Simulation summary

At the PET-OMAD-S (machine-learned potential) level, tetragonal platinum(II) sulfide (at 2.5 GPa) shows a single-crystal elastic constant C44 of 24.03 GPa, a ν_VRH of 0.413, an isotropic aggregate VP of 4.174 km/s, a polycrystalline transverse sound velocity of 1.608 km/s and an elastic Debye temperature θD of 207.4 K.
At the PBEsol level, calcium cyanamide (CaCN₂) in R3̄m (at 6 GPa) shows a single-crystal elastic constant C44 of -6.07 GPa.
According to PBEsol, niobium (Nb) in Im3̄m has a single-crystal elastic constant C44 of 13.96 GPa, a ν_VRH of 0.434, an isotropic aggregate VP of 4.947 km/s, a polycrystalline transverse sound velocity of 1.689 km/s and an elastic Debye temperature θD of 220.7 K. Measurements on Nb (Im-3m) find a C44 of 29.3 GPa (single crystal, 298 K), a Poisson's ratio of 0.397 (293 K, isotropic aggregate), a longitudinal speed of sound of 4900 m/s (bcc), a transverse speed of sound of 2100 m/s (bcc) and a Debye temperature of 275 K (low-temperature value).
At the PET-OMAD-S (machine-learned potential) level, ScInYN₃ in P3m1 shows a single-crystal elastic constant C44 of 80.35 GPa, a ν_VRH of 0.266, an isotropic aggregate VP of 6.943 km/s, a polycrystalline transverse sound velocity of 3.921 km/s and an elastic Debye temperature θD of 557.5 K.